Calculations on orthorhombic Cu2CdHfSe2Te2 (Fmm2, orthorhombic) (-0.5% biaxial strain in the (001) plane) with r2SCAN yield a lowest zone-centre optic mode frequency (negative when imaginary) of 40.79 cm-1. Calculations on PbSi4O9 (C2) with MACE-MPA-0 (machine-learned potential) yield a modulus of rigidity (Hill average) of 72.68 GPa, a polycrystalline Young's modulus (Hill) of 185.3 GPa, a Poisson's ratio from the Hill-averaged bulk and shear moduli of 0.275, an aggregate compressional wave velocity V_P of 6.987 km s⁻¹, a polycrystalline transverse sound velocity of 3.894 km s⁻¹ and a Debye temperature derived from elastic moduli of 572.4 K. Calculations on tetragonal AlB3N4 (P-4m2, tetragonal) (at 3 GPa) with GLLB-SC yield a calculated lowest direct band-gap energy E_dir of 5.702 eV. With r²SCAN+D3(BJ)-ATM, we obtain for tetragonal Ca3AlO4F (I4/mcm, tetragonal) (remark: without LO-TO splitting) a highest optical phonon frequency at Γ of 801 cm-1. With PBEsol, we obtain for rhombohedral Ga7P5As2 (R3m, rhombohedral) a volume per atom of 20.8 Å^3/atom. Calculations on AuInSn (Pmn21) with vdW-DF3-opt2 yield a N(E) within ~0.4 eV of E_F of 0.428 states/eV per atom. With r2SCAN, we obtain for cubic LiNi7 (Fm-3m, cubic) (remark: without LO-TO splitting) a highest optical phonon frequency at Γ of 483 cm-1. With PBEsol, we obtain for cubic VRuAs (F-43m, cubic) (remark: doubtful: the gap is so narrow that the bands may be crossed or inverted) a calculated energy gap of 0.11 eV. With PBEsol, we obtain for tetragonal Ti2Pt (I4/mmm, tetragonal) a single-crystal elastic constant C13 of 137.1 GPa, a single-crystal elastic constant C33 of 235.7 GPa, a single-crystal elastic constant C44 of 104.1 GPa, a Poisson's ratio from the Hill-averaged bulk and shear moduli of 0.305, an aggregate compressional wave velocity V_P of 5.215 km s⁻¹ and a polycrystalline transverse sound velocity of 2.762 km s⁻¹. Calculations on rhombohedral Ca2Mg3Au (R-3m, rhombohedral) with r2SCAN (remark: doubtful) yield a N(E) within ~0.2 eV of E_F of 0.616 states/eV per atom. With HSE06, we obtain for orthorhombic InAl2PAs2 (Imm2, orthorhombic) (at 1 GPa) a calculated lowest direct band-gap energy E_dir of 2.497 eV. With r²SCAN+SOC, we obtain for tetragonal TaZr2 (I4/mmm, tetragonal) (remark: doubtful) a ⟨v_F⟩ of 2.536 10⁵ m/s. With HSE06, we obtain for tetragonal TaVWRu (P4mm, tetragonal) a N(E) within ~0.2 eV of E_F of 0.263 states/eV per atom and a ⟨v_F⟩ of 4.270 10⁵ m/s. With rSCAN, we obtain for cubic NbW2Mo (Fm-3m, cubic) a N(E) within ~0.2 eV of E_F of 0.424 states/eV per atom and a ⟨v_F⟩ of 8.130 10⁵ m/s. With PBEsol, we obtain for orthorhombic Cs4Na2Li2Te3Se (Fmm2, orthorhombic) an electron effective mass of 0.23 m_0. With r2SCAN, we obtain for BaMgO2 (P4/nmm) a volume per atom of 15.1 Å^3/atom. Calculations on tetragonal Cs2MoOF5 (I4mm, tetragonal) with PET-OMat-S (machine-learned potential) yield a lowest zone-centre optic mode frequency (negative when imaginary) of 22.58 cm-1. Calculations on tetragonal Ti2Li (I4/mmm, tetragonal) with PBEsol+DMFT yield a largest long-lived d-shell local moment in the paramagnetic state of 0.103 μ_B, a max. instantaneous d moment of 1.694 μ_B and a quasiparticle mass enhancement 1/Z of 1.154. Calculations on tetragonal SrLu2S2H4 (I4/mmm, tetragonal) with PBEsol (remark: without LO-TO splitting) yield a highest optical phonon frequency at Γ of 1099 cm-1. With PBEsol, we obtain for cubic W3Nb (Pm-3n, cubic) a calculated energy gap of 0.00 eV. Calculations on hexagonal CsCdP (P-6m2, hexagonal) with PBEsol+D3(BJ) yield an E_f of -0.34 eV atom⁻¹. With HSE06, we obtain for cubic ScCu4In (F-43m, cubic) (+0.8% uniaxial strain along [001]) a volume per atom of 14.8 Å^3/atom. Calculations on hexagonal BaZnCu (P-6m2, hexagonal) with PET-OMat-S (machine-learned potential) yield an E_f of -0.13 eV atom⁻¹. Calculations on hexagonal InSnSb (P63mc, hexagonal) (-1.2% uniaxial strain along [0001]) with r2SCAN yield a volume per atom of 29.8 Å^3/atom. Calculations on orthorhombic MgBeC4 (Cmmm, orthorhombic) with HSE06 yield a calculated lowest direct band-gap energy E_dir of 3.694 eV. Calculations on kesterite Cu2ZnGeTe4 (-0.5% biaxial strain in the (110) plane) with PBEsol+U (remark: doubtful: the gap is so narrow that the bands may be crossed or inverted) yield a calculated energy gap of 0.02 eV. Calculations on monoclinic InAsS (P21/m, monoclinic) with HSE06 yield an E_f of -0.37 eV atom⁻¹. Calculations on In2Br5Cl (P1) with HSE06+D3 yield a highest phonon frequency at q = 0 for the cell used in the calculation of 248.6 cm-1 and an energy of mixing ΔE_mix (reference states: InCl3 and InBr3, both in space group C2/m) of 1.621 meV per atom. With LDA, we obtain for KAg2PO4 (I-42m) (remark: doubtful: it includes the strain energy of another functional's geometry) an E_f of -1.67 eV atom⁻¹. Calculations on Hf2Zr2Al3 (P6/mmm) with PET-OMat-S (machine-learned potential) yield a bulk modulus K of 103 GPa. With rigid-ion Morse (force field), we obtain for inverse spinel Mg2SnO4 (Imma, orthorhombic) a volume per atom of 11.6 Å^3/atom. Calculations on tetragonal LaTiCu2Ga (I-4m2, tetragonal) with PET-MAD-S 1.6 (machine-learned potential) yield a single-crystal elastic constant C44 of 33.10 GPa, a Poisson's ratio from the Hill-averaged bulk and shear moduli of 0.336, an aggregate compressional wave velocity V_P of 4.441 km s⁻¹, a polycrystalline transverse sound velocity of 2.206 km s⁻¹ and a Debye temperature derived from elastic moduli of 277.9 K.